{"compound": "clean (110) facet of W", "system": "reaction HfCl4 → HfCl3* + Cl* at a full inhibitor layer of 1,3-diisopropylimidazol-2-ylidene (bound by IiPr → C9H15N2* + ½ H2; 1.3 per nm²), less one molecule per cell,, supercell area of 1.48 nm²", "method": "rev-vdW-DF2//r²SCAN+rVV10", "remark": "not checked against measurements; from a constrained structure, not a true saddle", "apparent barrier (transition state vs. separated reactants) [eV]": -2.45, "ETS − EIS, with the adsorbed state as initial state (IS) [eV]": 0.45, "change in transition-state energy due to the inhibitor (inhibited − uninhibited, most favorable site on each) [eV]": 0.17}
{"compound": "a-SiO2 slab with 4.1 surface OH per nm²", "system": "reaction Ru(tmm)(CO)3 → Ru(tmm)(CO)2* + CO (Ru(tmm)(CO)3 = tricarbonyl(trimethylenemethane)ruthenium) at a full inhibitor layer of trimethoxy(propyl)silane (bound by Si(nPr)(OMe)3 + H* → SiC5H13O2* + CH4O; 2.8 per nm²), less one molecule per cell,, supercell area of 1.45 nm²", "method": "ωB97M-V//r²SCAN+rVV10", "remark": "not checked against measurements; an unconfirmed saddle; one patch of a glass that a learned potential made; the slab has a lower form", "apparent barrier (transition state vs. separated reactants) [eV]": 0.80, "ETS − EIS, with the adsorbed state as initial state (IS) [eV]": 1.68, "change in transition-state energy due to the inhibitor (inhibited − uninhibited, most favorable site on each) [eV]": -0.04}
{"compound": "clean TiN(100) surface", "system": "reaction Mo(NtBu)2(NMe2)2 → Mo(NtBu)2(NMe2)* + NMe2* (Mo(NtBu)2(NMe2)2 = bis(tert-butylimido)bis(dimethylamido)molybdenum) at a full inhibitor layer of 3-hexyne (bound by hexyne → C6H9* + ½ H2; 2.8 per nm²), supercell area of 1.78 nm²", "method": "r²SCAN+rVV10", "remark": "not checked against measurements; an unconfirmed saddle; its electronic state is in doubt; the inhibitors move aside, over an unknown barrier", "apparent barrier (transition state vs. separated reactants) [eV]": 1.44, "ETS − EIS, with the adsorbed state as initial state (IS) [eV]": 2.22, "change in transition-state energy due to the inhibitor (inhibited − uninhibited, most favorable site on each) [eV]": 4.46}
{"compound": "clean (0001) facet of Ru", "system": "reaction HfCl4 → HfCl3* + Cl* at a full inhibitor layer of iodoethane (bound by EtI → C2H4* + I* + ½ H2; 2.5 per nm²), less one molecule per cell,, supercell area of 1.57 nm²", "method": "rev-vdW-DF2//r²SCAN+rVV10", "remark": "not checked against measurements; from a constrained structure, not a true saddle", "apparent barrier (transition state vs. separated reactants) [eV]": -1.87, "ETS − EIS, with the adsorbed state as initial state (IS) [eV]": 0.43, "change in transition-state energy due to the inhibitor (inhibited − uninhibited, most favorable site on each) [eV]": 0.46}
{"compound": "native cobalt oxide, modelled as wurtzite CoO(0001) with 5.7 bridging OH/nm²", "system": "reaction O-H* + Ru(EtCp)2 → O-Ru(EtCp)* + EtCpH (Ru(EtCp)2 = bis(ethylcyclopentadienyl)ruthenium) at a full inhibitor layer of acetylacetone (enol) (bound by Hacac + OH* → C5H7O2* + H2O; 2.8 per nm²), less one molecule per cell,, supercell area of 1.40 nm²", "method": "HSE06-D3(BJ)//r²SCAN+rVV10", "remark": "not checked against measurements; an unconfirmed saddle; other bonds change too", "apparent barrier (transition state vs. separated reactants) [eV]": 2.58, "ETS − EIS, with the adsorbed state as initial state (IS) [eV]": 3.45, "change in transition-state energy due to the inhibitor (inhibited − uninhibited, most favorable site on each) [eV]": 1.41}
{"compound": "bare Mo(110)", "system": "reaction Hf(NMe2)4 → C8H23HfN4* + H* (by C-H scission; Hf(NMe2)4 = tetrakis(dimethylamido)hafnium) at a full inhibitor layer of aniline (bound by aniline → C6H6N* + ½ H2; 2.6 per nm²), 1.54 nm² cell", "method": "r²SCAN+rVV10", "remark": "not checked against measurements", "apparent barrier (transition state vs. separated reactants) [eV]": 0.81, "ETS − EIS, with the adsorbed state as initial state (IS) [eV]": 1.71, "change in transition-state energy due to the inhibitor (inhibited − uninhibited, most favorable site on each) [eV]": 4.06}
{"compound": "a-HfO2 slab with 6.7 surface OH per nm²", "system": "reaction ZrCl4 → ZrCl3* + Cl*, supercell area of 1.19 nm²", "method": "r²SCAN+rVV10", "remark": "this method missed its lab check on barriers; one patch of a glass that a learned potential made", "apparent barrier (transition state vs. separated reactants) [eV]": -1.81}
{"compound": "amorphous Si3N4 with 4.3 NH2 and 4.3 NH per 100 Å² of surface", "system": "reaction RuO4 → RuO4* (in which the surface's Si-N bond parts) at a full inhibitor layer of hexafluoroacetylacetone (enol) (bound by Hhfac + NH2* → C5HO2F6* + NH3; 1.7 per nm²), less one molecule per cell,, supercell area of 1.16 nm²", "method": "rev-vdW-DF2//r²SCAN+rVV10", "remark": "not checked against measurements; a structure isn't fully relaxed; from a constrained structure, not a true saddle; its edge-sharing tetrahedra may be unusually reactive; one patch of a glass that a learned potential made; the slab has a lower form", "apparent barrier (transition state vs. separated reactants) [eV]": 2.67, "ETS − EIS, with the adsorbed state as initial state (IS) [eV]": 3.31, "change in transition-state energy due to the inhibitor (inhibited − uninhibited, most favorable site on each) [eV]": 2.34}